Calculated properties

wurtzite GaN alloyed with Mg and Hf at 16.7% and 16.7% of the cation sites, respectively, (0001) film, biaxial strain ε = +2%, one Ga₃₂Mg₈Hf₈N₄₈ quasirandom cell, lowest-lying unconstrained +P to −P path found, 48 f.u. | PBEsol (remark: not checked against measurements) | energy barrier for polarization reversal: 76.1 meV per formula unit
N on O's site near the interface of amorphous Al2O3 on amorphous InGaZn4O7, 2.3 Å into the amorphous Al2O3 from interface 1, at a site bonded to 4 Al | HSE06 (remark: one site in one model; a metastable level; includes a wider rearrangement of the stack; not converged with the cell's size; its depth differs with its charge; this method missed its lab check) | trap energy E_T − E_V for the +3/+2 transition, with respect to the a-InGaZn₄O₇ valence band: 2.28 eV | CTL (+3/+2) depth below the a-InGaZn₄O₇ CBM: 0.19 eV | trap energy E_T − E_V for the +3/+2 transition, with respect to the a-Al₂O₃ valence band: 2.26 eV | CTL (+3/+2) depth below the a-Al₂O₃ CBM: 3.18 eV | trap energy E_T − E_V for the +2/+1 transition, with respect to the a-InGaZn₄O₇ valence band: 1.55 eV | CTL (+2/+1) depth below the a-InGaZn₄O₇ CBM: 0.92 eV
α-alumina, Ta_Al, charge +1, spin 1/2, about C1 symmetry, nucleus: O with 3 Al at 1.85 to 1.99 Å and 1 Ta at 2.01 Å, 2.01 Å from the atom with the most spin | r2SCAN on HSE06 geometries | e²qQ/h for ¹⁷O: 2.56 MHz | net spin within the atom's Voronoi cell: 0.070 electrons
HfN (space group Fm-3m), Os migration by the vacancy mechanism, on Hf's site, paired with a vacancy of Hf | PBEsol on r2SCAN geometries (remark: not checked against measurements; activation energies built on it missed their lab check) | migration barrier in all three dimensions: 3.15 eV | energy of the highest solute–vacancy exchange transition state above the lowest-energy solute–vacancy pair: 3.15 eV
hydroxylated h-La₂O₃(0001) (10.0 OH nm⁻²), band of the O-H stretch of weakly hydrogen-bonded OH bonded to Hf and two La (one mode per cell) at the reacting site before the step O-H* + O-HfCl3* → (O)2HfCl2* + HCl (earlier: HfCl4 binds at O-H and loses Cl as HCl), 1.2 nm² supercell | rev-vdW-DF2 (remark: one of several forms of this termination) | avg. bond length (stretching bonds): 0.980 Å
3C-SiC (F-43m) with Mn on 3.12% of the C sites (1.5×10²¹ cm⁻³), periodic array of neutral dopants, at the undoped r2SCAN lattice, site symmetry m, no spin-orbit coupling | TASK on r2SCAN geometries (remark: not checked against measurements; another form is close in energy, and other methods may prefer it) | shift on doping of the fourth-lowest level into which the conduction band edge splits (minority spin): 0.447 eV | spectral weight of the fourth-lowest level into which the conduction band edge splits (minority spin): 36 %
cubic ordered Mg₀.₇₅Cd₀.₂₅Te (space group P4̄3m), C_Mg, atomically ordered alloy | HSE06 | maximum stable charge state, q_max: 2 e
amorphous InGaZnO4 with 6.9 OH per nm², band of the Ga-O stretch of O bonded to Ga and Mo (mixed with the Mo-O stretch of O bonded to Ga and Mo; one mode per cell) at the reacting site after the step O-H* + MoO2Cl2 → O-MoO2Cl* + HCl, 1.2 nm² cell | r2SCAN+rVV10 (remark: such values missed their lab check in r2SCAN+rVV10; one small patch, and a learned potential made the glass; the product may have lower forms; less sure, as it couples to atoms that were held) | ν̃_harm: 488 cm-1 | ω_harm (D in place of H): 488 cm-1
H-passivated Ge(111) surface with one H bonded to each top-layer Ge, band of the rock of CH3 bonded to Si (mixed with the antisymmetric Si-C stretch of CH3 bonded to Si; the 2nd highest in wavenumber of 3 such; 2 modes per cell) at the reacting site after the step Ge-H* + SiMe3(NMe2) → Ge-SiMe3* + HNMe2, 1.2 nm² supercell | rev-vdW-DF2 (remark: not checked against measurements; the product may have lower forms) | out-of-plane IR intensity per cell: 0.0 km/mol
amorphous Ga₂O₃, O atom (bonded to 3 Ga; 2.88 Å from the defect) (the lower in coupling of 2 such) at an O vacancy holding one H (charge -1; as H on metal; the missing O was bonded to 3 Ga; nearest metals Ga at 1.6 Å, Ga at 1.9 Å, Ga at 2.1 Å, Ga at 3.2 Å and Ga at 3.4 Å) | r2SCAN (remark: such values missed their lab check; a learned potential made the glass; metals trap two of the electrons) | ¹⁷O QCC (C_Q): 5.50 MHz | quadrupolar asymmetry: 0.21
the aqueous equilibrium [Cd(C2H3O2)(H2O)6]⁺ + C2H3O2⁻ ⇌ [Cd(C2H3O2)2(H2O)3] + 3 H2O, ligand, in any protonation state: acetate | ωB97M-V/C-PCM//B3LYP-D4 with no outer waters (remark: the same calculation in ωB97M-V/SMD missed its lab check) | log10 of the stability constant at 25 °C: 11.8
the gas-phase ligand exchange PtH(CH3)2Cp + AlH3 → PtH2(CH3)Cp + AlH2(CH3) | PW6B95-D3(BJ)//ωB97X-D3(BJ) (remark: not checked against measurements; a run didn't converge) | 298 K enthalpy of the transition structure for elementary step 2 of 2 on the singlet PES relative to infinitely separated reactants: -24.8 kJ/mol
hexagonal ZnO (P63mc) with P substituting for 6.25% of the Zn atoms (2.6×10²¹ cm⁻³), supercell with periodic neutral dopants, lattice constants from r2SCAN for the undoped host, m site, no spin-orbit | TASK on r2SCAN geometries (remark: not checked against measurements; the mass is rough, as the band is strongly mixed) | band velocity at E_F normalised to the undoped value after correction for band folding by the dopant array: 0.86
a-Ga-Zn-O (cation ratio Ga:Zn = 5:1), O atom (neighbours Ga at 1.80 Å (which has 4 O), Ga at 1.92 Å (6 O), Zn at 1.95 Å (4 O)), pristine, quenched model 7, 1 eV broadening, energies calibrated against the measured ZnO peak | r2SCAN with half a core hole (remark: such values missed their lab check; a learned potential made the glass) | O K-edge absorption onset at a cross section of 0.25 Mb: 532.57 eV | center of gravity of the O K-edge absorption from 528 to 548 eV: 539.55 eV | energy position of peak 1 of 2 in the O K-edge X-ray absorption near-edge structure: 535.7 eV | position of the 2nd of 2 oxygen K-edge absorption peaks: 538.5 eV
clean m-HfO₂(001), Ta atom (in C10H30N5Ta; bonded to 5 N, and to O of the surface) of reacted Ta(NMe2)5 (split into C8H24N4Ta (on Hf and O) and C2H6N (on Hf)), at a coverage of 0.95/nm² | r2SCAN+rVV10 (remark: the surface is metastable, as it has a lower form; includes a rearrangement of the slab; other products may be lower) | smallest bonded Ta–N distance: 1.98 Å | maximum bond distance r_max(Ta–N): 2.70 Å | tantalum–oxygen bond distance to the surface: 2.04 Å | height h above the top non-H atom of the adsorbate-free slab: 2.1 Å
Ru(tmm)(CO)3 adsorbed on Al-terminated RuAl(100) precovered with 6.2 CH3 per nm², 1.61 nm² cell, tmm: trimethylenemethane | r2SCAN+rVV10//rev-vdW-DF2 (remark: the same calculation in rev-vdW-DF2 missed its lab check on clean surfaces) | adsorption energy, with more negative values meaning stronger binding: -0.82 eV | E_ads − E_ads(clean surface), positive if weaker: 0.71 eV
2H-MoSe₂ (P63/mmc) with a substitutional I_Se density of 6.7×10²⁰ cm⁻³ (2.08% of the Se sublattice), layered bulk, neutral dopants in a periodic supercell, undoped r2SCAN+rVV10 lattice parameters, without SOC | LAK on r2SCAN+rVV10 geometries (remark: not checked against measurements; its carriers are neither clearly free nor bound) | E_C at 0.25 of K→H minus E_CBM (undoped host): 0.172 eV | energy separation of the K valence valley below the VBM in the pristine host: 0.315 eV | doping-induced change in the energy separation between the valence band maximum and the valence valley at K: -0.015 eV
O vacancy near the a-HfO₂/monolayer-WSe₂ interface, 6.3 Å into the amorphous HfO2 from interface 1, total charge 0, reaction: among the atoms of the O vacancy + H2, a step that breaks Hf-O, Hf-O, Hf-O and Hf-H and forms Hf-H and Hf-O | RPBE (remark: one path at one site in one model; a more direct path may be much lower; the H2 is bound to the site; a doubtful saddle; no saddle lies above both ends; more than one step, with one saddle converged; not checked against measurements) | ΔE_TS vs. neutral site + H₂(g): 0.71 eV
GaAs (F-43m) with Zr replacing 1.56% of the Ga atoms (3.4×10²⁰ cm⁻³), non-SOC calculation, ordered array of neutral impurities, host at its undoped r2SCAN lattice constants | TASK on r2SCAN geometries (remark: not checked against measurements) | theoretical mean energy of the majority-spin Zr d level in the gap relative to the VBM: 1.37 eV | theoretical bottom of the majority-spin Zr d level in the gap, above the valence band edge: 1.27 eV | theoretical E_top(Zr d, majority spin, in gap) − E_VBM: 1.45 eV | occupation of the in-gap Zr d level in the majority-spin channel: 50 % | localization on Zr of the majority-spin Zr d level in the gap: 70 %
orthorhombic titanium disilicide (space group Cmcm), vacancy-mediated migration of Mn, on the Ti site, paired with a V_Ti, axes a < c < b | optB86b-vdW on r2SCAN geometries | transition-state manganese magnetic moment: 1.08 Bohr magnetons
the reaction CH3O* → HCHO* + H* on N-terminated ε-TaN(10-11) | RPBE//rev-vdW-DF2 (remark: not checked against measurements) | reaction energy for separately adsorbed reactants and products: -0.53 eV
(110)-oriented aluminum with 4.4 × 10¹⁴ chlorine atoms/cm² added to its bare surface, recoil ejection of Al from the surface, kick along the outward normal to Al, 7 Al-Al and 2 Al-Cl bonds to the surface, 2.12 Å below the highest atom, 0.90 nm² cell at 0 K | RPBE on r2SCAN geometries (remark: the same calculation in r2SCAN missed its lab check on differences between elements' cohesive energies) | single-point removal energy of neutral Al with no geometry optimization: 3.50 eV
bare molybdenum (110) substrate, band of the antisymmetric deformation of CH3 bonded to C (4 modes per cell) at the reacting site after the step AlMe2(OiPr) → AlMe(OiPr)* + Me*, 1.1 nm² supercell | r2SCAN+rVV10 (remark: such values missed their lab check in r2SCAN+rVV10; the product may have lower forms) | mean harmonic wavenumber weighted by IR intensity: 1471 cm-1 | ω_harm (D in place of H): 1059 cm-1
Na_i near the a-Al₂O₃/a-InGa₃Zn₂O₈ interface, 1.5 Å into the amorphous InGa3Zn2O8 from interface 2, bonded to 5 O + 1 Zn at charge +1, Fermi level at the VBM of amorphous InGa3Zn2O8, against bcc Na | r2SCAN (remark: one site in one model; includes a wider rearrangement of the stack; the defect moves or rebonds away from this site; not checked against measurements) | defect formation energy in charge state +1: -3.35 eV